Computed values

compound & space group & case & theory & remark & result & expt. \\
\hline
GaB4P4Sb & I-4 & - & GGA-PBEsol & - & ΔH$_f$ -0.19 eV/atom & - \\
Ag3LiS2 & R-3m & - & GGA-PBEsol & - & harmonic average of the effective mass of holes over crystal directions 1.309 m_0; stiffness matrix element C11 25.73 GPa; stiffness matrix element C12 18.83 GPa; stiffness matrix element C13 34.79 GPa; stiffness matrix element C33 70.36 GPa & - \\
tetragonal Sb$_4$Si$_3$GeS$_4$ & I$\bar{4}$2m & - & rev-vdW-DF2 & - & DOS near E$_F$ (about ±0.4 eV) 0.444 states/eV per atom & - \\
Al2STe2 & I41md & - & LDA & without LO-TO splitting & top zone-centre optical mode 470 cm-1 & - \\
Heusler Co$_2$MnGa & Fm$\bar{3}$m & - & r²SCAN & - & DOS near E$_F$ (about ±0.2 eV) 0.670 states/eV per atom; mean magnitude of the group velocity on the Fermi surface 2.279 10⁵ m/s; degree of spin polarisation around E$_F$ 15.95 %; maximum local spin moment 3.003 μ_B & ordered moment 3 μB (L21, for Mn) \\
orthorhombic Sr$_2$CaAu & Amm2 & - & GGA-PBEsol & without LO-TO splitting & top zone-centre optical mode 157 cm-1 & - \\
cubic K$_2$YO$_6$I & Fm$\bar{3}$m & +1% biaxial strain in the (001) plane & HSE & - & calculated density 4.599 g/cm^3; average nearest-neighbor distance 2.118 angstrom; minimum first-shell coordination distance d$_{min}$ of Y 2.221 angstrom; longest Y–neighbour distance in the first coordination sphere 2.270 angstrom; perpendicular strain ε$_⊥$ along the (001) normal -0.410 % & - \\
HfZr3 & Pmm2 & - & PET-OMAD-S (machine-learned potential) & - & V/N 22.3 Å³/atom & - \\
tetragonal LuCo$_2$Ge$_2$ & I4/mmm & -3% uniaxial strain along [001] & r²SCAN & - & DOS near E$_F$ (about ±0.2 eV) 0.591 states/eV per atom; strain energy per atom 7.906 meV atom⁻¹; axial stress under uniaxial loading (tensile positive) -5.253 GPa & - \\
triclinic CsSiS$_3$ & P$\bar{1}$ & on the lattice of CsSiSe3 & PET-OMat-S+D3(BJ) (machine-learned potential) & - & lowest optical phonon frequency at Γ (imaginary shown as negative) 15.40 cm-1 & - \\
Pd3Ag3Sn2 & P-6m2 & - & GGA-PBEsol & - & V/N 16.8 Å³/atom & - \\
tetragonal In$_2$CS & I$\bar{4}$2d & - & GGA-PBEsol & - & theoretical smallest valence-to-conduction band gap at the same k-point 0.646 eV & - \\
tetragonal AuPd$_2$ & I4/mmm & - & GGA-PBEsol & - & Debye temperature from elastic constants 240.3 K & - \\
hexagonal TaTiSi & P$\bar{6}$2m & - & GGA-PBEsol & doubtful & bulk resistivity at room temperature 98.3 μΩ·cm & - \\
CaLiLuIn & F-43m & - & GGA-PBEsol & - & stiffness matrix element C44 40.94 GPa; Poisson's ratio (Hill) 0.227; longitudinal wave velocity of the polycrystalline aggregate 3.785 km s⁻¹; speed of sound (shear waves, polycrystal) 2.251 km s⁻¹; Debye temperature from elastic constants 253.2 K & - \\
tetragonal Zn$_2$SnSiN$_4$ & I$\bar{4}$ & -2% biaxial strain in the (001) plane & r²SCAN & - & strain energy per atom 6.875 meV atom⁻¹; mean in-plane normal stress in the tension-positive convention -4.801 GPa & - \\